rock-salt ZrN [Fm-3m] / r2SCAN / mean linear thermal expansion (1000 K) 8.3 ppm/K / mean linear thermal expansion (1300 K) 8.4 ppm/K
Nb₂GaC MAX phase [P6₃/mmc] / r2SCAN / mean linear thermal expansion (1000 K) 8.1 ppm/K / mean linear thermal expansion (1300 K) 8.2 ppm/K
LaGeBO₅ stillwellite [P3₁] / r2SCAN / mean linear thermal expansion (1000 K) 6.1 ppm/K / mean linear thermal expansion (1300 K) 6.2 ppm/K
Cr3SnN [P-4m2] / r2SCAN / mean linear thermal expansion (100 K) 6.3 ppm/K / mean linear thermal expansion (200 K) 9.8 ppm/K / mean linear thermal expansion (300 K) 11.2 ppm/K / mean linear thermal expansion (400 K) 11.9 ppm/K / mean linear thermal expansion (500 K) 12.2 ppm/K / mean linear thermal expansion (700 K) 12.5 ppm/K
Zr₂InN MAX phase / r2SCAN / mean linear thermal expansion (1000 K) 9.4 ppm/K / mean linear thermal expansion (1300 K) 9.5 ppm/K
15R-ZnS [R3m] / r2SCAN / mean linear thermal expansion (100 K) 2.3 ppm/K / mean linear thermal expansion (200 K) 5.9 ppm/K / mean linear thermal expansion (300 K) 7.2 ppm/K / mean linear thermal expansion (400 K) 7.7 ppm/K / mean linear thermal expansion (500 K) 7.9 ppm/K / mean linear thermal expansion (700 K) 8.2 ppm/K [lab value: ZnS (phase not stated): linear thermal expansion coefficient 6.6 10⁻⁶/K (273 K, CVD)]
Ti₈ON₇ [Fm3̄m] / r2SCAN / mean linear thermal expansion (100 K) 2.0 ppm/K / mean linear thermal expansion (200 K) 4.9 ppm/K / mean linear thermal expansion (300 K) 6.5 ppm/K / mean linear thermal expansion (400 K) 7.4 ppm/K / mean linear thermal expansion (500 K) 7.9 ppm/K / mean linear thermal expansion (700 K) 8.3 ppm/K
Ti₇TaN₈ [Fm3̄m] / r2SCAN / mean linear thermal expansion (1000 K) 9.6 ppm/K / mean linear thermal expansion (1300 K) 9.8 ppm/K
bixbyite In2O3 [Ia-3] / r2SCAN / mean linear thermal expansion (100 K) 2.1 ppm/K / mean linear thermal expansion (200 K) 5.0 ppm/K / mean linear thermal expansion (300 K) 6.6 ppm/K / mean linear thermal expansion (400 K) 7.3 ppm/K / mean linear thermal expansion (500 K) 7.7 ppm/K / mean linear thermal expansion (700 K) 8.1 ppm/K [lab value: linear thermal expansion coefficient 7.2 10⁻⁶/K (300 to 1273 K)]
skutterudite BaRu₄Sb₁₂ / r2SCAN / mean linear thermal expansion (1000 K) 9.9 ppm/K / mean linear thermal expansion (1300 K) 10.0 ppm/K
wurtzite ZnSe / r2SCAN / mean linear thermal expansion (100 K) 4.2 ppm/K / mean linear thermal expansion (200 K) 7.2 ppm/K / mean linear thermal expansion (300 K) 8.1 ppm/K / mean linear thermal expansion (400 K) 8.4 ppm/K / mean linear thermal expansion (500 K) 8.5 ppm/K / mean linear thermal expansion (700 K) 8.6 ppm/K [lab value: ZnSe (F-43m): linear thermal expansion coefficient 7.57 10⁻⁶/K (CVD material)]
Gd₂SiO₅ [P2₁/c] / r2SCAN / mean linear thermal expansion (100 K) 4.9 ppm/K / mean linear thermal expansion (200 K) 7.4 ppm/K / mean linear thermal expansion (300 K) 8.5 ppm/K / mean linear thermal expansion (400 K) 9.0 ppm/K / mean linear thermal expansion (500 K) 9.4 ppm/K / mean linear thermal expansion (700 K) 9.7 ppm/K
wurtzite InAs [P6₃mc] / r2SCAN+rVV10 / mean linear thermal expansion (1000 K) 5.5 ppm/K / mean linear thermal expansion (1300 K) 5.5 ppm/K
Hg3BeTe4 [P-43m] / r2SCAN+rVV10 / mean linear thermal expansion (100 K) 4.0 ppm/K / mean linear thermal expansion (200 K) 6.3 ppm/K / mean linear thermal expansion (300 K) 7.1 ppm/K / mean linear thermal expansion (400 K) 7.4 ppm/K / mean linear thermal expansion (500 K) 7.6 ppm/K / mean linear thermal expansion (700 K) 7.7 ppm/K
MgO2 [Pa-3] / r2SCAN / mean linear thermal expansion (100 K) 1.7 ppm/K / mean linear thermal expansion (200 K) 6.3 ppm/K / mean linear thermal expansion (300 K) 8.8 ppm/K / mean linear thermal expansion (400 K) 10.0 ppm/K / mean linear thermal expansion (500 K) 10.7 ppm/K / mean linear thermal expansion (700 K) 11.4 ppm/K
IrO2 [P42/mnm] / r2SCAN / mean linear thermal expansion (100 K) 0.9 ppm/K / mean linear thermal expansion (200 K) 2.2 ppm/K / mean linear thermal expansion (300 K) 3.3 ppm/K / mean linear thermal expansion (400 K) 4.1 ppm/K / mean linear thermal expansion (500 K) 4.6 ppm/K / mean linear thermal expansion (700 K) 5.1 ppm/K [lab value: linear thermal expansion coefficient 3.8 10⁻⁶/K (in the basal plane, 300 K)]